DFT results

crystal  system  functional  remark  E_pot relative to the resting slab plus the isolated projectile [eV]
bare W(100)  one impact of a neutral 15 eV He atom, incident along the normal, on a line that passes 1.36 Å from W at the top and 1.23 Å from W 1.5 Å below the top, slab at 0 K, at the moment of the greatest force on the projectile  r2SCAN+rVV10 on r2SCAN geometries  not checked against measurements; one trajectory, not a mean  11.36
bare m-HfO2(-111) surface  one impact of a neutral 50 eV Ar atom, incident along the normal, aimed at a point 0.1 Å from the middle of the widest gap between the top atoms, on a line that passes 0.30 Å from O 2.0 Å below the top and 1.78 Å from Hf 1.5 Å below the top, slab at 0 K, at the moment of the greatest force on the projectile  RPBE on r2SCAN geometries  not checked against measurements; one trajectory, not a mean  22.88
bare Pt(111)  one impact of a neutral 6.8 eV Xe atom, incident at 45° from the normal, on a line that passes 1.34 Å from Pt at the top and 1.03 Å from Pt at the top, slab at 0 K, at the moment of the greatest force on the projectile  r2SCAN+rVV10 on r2SCAN geometries  not checked against measurements; one trajectory, not a mean  2.58
amorphous SiO2 with 1.4 free OH groups per nm²  one impact of a neutral 25 eV H atom, incident along the normal, aimed at a point 0.1 Å from the highest Si atom, on a line that passes 1.28 Å from O at the top and 1.96 Å from H 0.1 Å above the top, slab at 0 K, at the moment of the greatest force on the projectile  PBEsol on r2SCAN geometries  not checked against measurements; the pseudopotentials make the closest collision's repulsion too low; one trajectory, not a mean; a learned potential made the glass  23.47